First-principles data

compound  space group  system  method  result
Ta3Si5C8  Pm  neutral Ta vacancy (site 2 of 3), 32-atom cell  PBEsol  density of states within about 0.4 eV of the Fermi energy 0.218 states/eV per atom
tetragonal Ca<sub>8</sub>As<sub>5</sub>Se  No. 82  -  MVS  density of states within about 0.4 eV of the Fermi energy 0.489 states/eV per atom
In2GaAl2As5  C2/m  -  r2SCAN  density of states within about 0.4 eV of the Fermi energy 0.426 states/eV per atom
rhombohedral Mg<sub>8</sub>ScPt<sub>6</sub>  No. 148  neutral platinum vacancy defect, 30-atom supercell  PBEsol  density of states within about 0.4 eV of the Fermi energy 0.395 states/eV per atom
orthorhombic Hf<sub>3</sub>Zr<sub>4</sub>Sc<sub>5</sub>Co<sub>2</sub>Bi<sub>4</sub>  No. 38  -  r2SCAN  density of states within about 0.4 eV of the Fermi energy 0.752 states/eV per atom; mixing enthalpy with respect to Amm2 Hf<sub>4</sub>Zr<sub>2</sub>CoBi<sub>2</sub> and Amm2 Zr<sub>2</sub>Sc<sub>4</sub>CoBi<sub>2</sub> 37.55 meV/atom
SrCaAg6  Pmm2  -  PBEsol  density of states within about 0.4 eV of the Fermi energy 0.385 states/eV per atom
CrB-type tantalum monoboride  -  -  LDA  density of states within about 0.4 eV of the Fermi energy 0.215 states/eV per atom
hexagonal HfZr<sub>2</sub>  No. 189  manganese-on-zirconium substitution (next to 6 Hf and 6 Zr), on 1 of 24 sublattice sites  r2SCAN  density of states within about 0.4 eV of the Fermi energy 0.922 states/eV per atom; degree of spin polarisation around E<sub>F</sub> 3.70 %; total spin moment per cell 4.752 Bohr magnetons; highest spin magnetic moment among all atomic sites 4.233 Bohr magnetons
rhombohedral HfV<sub>3</sub>C<sub>4</sub>  No. 166  neutral vanadium vacancy defect (site 1 of 2), 32-atom supercell  HSE06  density of states within about 0.4 eV of the Fermi energy 0.293 states/eV per atom
monoclinic Ti<sub>2</sub>CuNiAl<sub>10</sub>  No. 6  -  LDA  density of states within about 0.4 eV of the Fermi energy 0.590 states/eV per atom
CrB-type scandium monosilicide  No. 63  iridium-on-silicon substitution, on 1 of 14 sublattice sites  HSE06  density of states within about 0.4 eV of the Fermi energy 0.443 states/eV per atom
rhombohedral MoW<sub>3</sub>Cr<sub>9</sub>  No. 160  -  HSE06  density of states within about 0.4 eV of the Fermi energy 0.687 states/eV per atom; mixing enthalpy with respect to R-3m W<sub>4</sub>Cr<sub>9</sub> and R-3m Mo<sub>4</sub>Cr<sub>9</sub> -1.564 meV/atom